Computed values

Within r²SCAN, LuRu3B2 (#191) is found to have a bulk modulus B of 244 GPa.
NaTl2Al3F12 (#166) was studied in r²SCAN shifted to the HSE06 gap+SOC, where its long-wavelength refractive index equals 1.55, its high-frequency dielectric constant equals 2.40, its refractive index n (λ = 589 nm) equals 1.57, its Δn(λ → ∞) equals 0.005, its birefringence at a wavelength of 589 nm equals 0.006 and its Abbe number equals 44.
KCu2PdBr8 (P-1) was studied in r²SCAN+U+rVV10, where its PDOS(EF) of copper 3d orbitals per eV per atom of Cu equals 0.44, its PDOS(EF) of palladium 4d orbitals per eV per atom of Pd equals 0.51 and its PDOS(EF) of bromine 4p orbitals per eV per atom of Br equals 0.29.
Ba3Pt4Bi4 (#2) was studied in r²SCAN+rVV10, where its worst-axis ρ0λ equals 33.0 ×10⁻¹⁶ Ω m².
MoCoZn (#107) was studied in r²SCAN, where its main component Vzz of the EFG tensor at Mo equals 4.48 ×10²¹ V/m², its EFG asymmetry (Mo) equals 0.02, its magnitude of CQ(Mo) equals 2.38 MHz, its max. NQR freq. (Mo) equals 0.714 MHz, its main component Vzz of the EFG tensor at Co equals 1.30 ×10²¹ V/m² and its EFG asymmetry (Co) equals 0.43.
KLiPaSe3 (#63) was studied in r²SCAN+rVV10, where its electron effective mass along [100] equals 3.4 m_0, its electron effective mass me* along the c direction equals 11 m_0 and its effective electron mass in the b direction equals 14 m_0.
Within r²SCAN, Nb2VMo2 (R-3m) is found to have a magnitude of CQ(V) of 1.10 MHz and a max. NQR freq. (V) of 0.236 MHz.
B3N3H3Br3 (#62) was studied in r²SCAN+rVV10, where its mean B Bader volume equals 2.7 Å³, its mean N Bader volume equals 17.9 Å³, its mean H Bader volume equals 3.6 Å³ and its mean Br Bader volume equals 39.7 Å³.
Mn2Pd8In (#12) was studied in r²SCAN, where its 11 component of the elastic stiffness tensor in Voigt notation equals 243 GPa, its 12 component of the elastic stiffness tensor in Voigt notation equals 133 GPa, its 13 component of the elastic stiffness tensor in Voigt notation equals 98.8 GPa, its 22 component of the elastic stiffness tensor in Voigt notation equals 203 GPa, its 23 component of the elastic stiffness tensor in Voigt notation equals 134 GPa and its 33 component of the elastic stiffness tensor in Voigt notation equals 244 GPa.
YCuSn2 (P4/nmm) was studied in r²SCAN, where its main component Vzz of the EFG tensor at Y equals 0.08 ×10²¹ V/m², its EFG asymmetry (Y) equals 0.00, its main component Vzz of the EFG tensor at Cu equals -0.48 ×10²¹ V/m², its EFG asymmetry (Cu) equals 0.00, its magnitude of CQ(Cu) equals 2.55 MHz and its max. NQR freq. (Cu) equals 1.28 MHz.
Sc4RhGa3 (#123) was studied in r²SCAN, where its gallium 4p occupation number per atom equals 2.4 and its normalized first moment of the occupied Ga 4p projected density of states about EF equals -2.65 eV.
Ta5Nb6W (#71) was studied in r²SCAN, where its PDOS(EF) of tantalum 5d orbitals per eV per atom of Ta equals 1.07, its PDOS(EF) of niobium 4d orbitals per eV per atom of Nb equals 1.05 and its PDOS(EF) of tungsten 5d orbitals per eV per atom of W equals 0.65.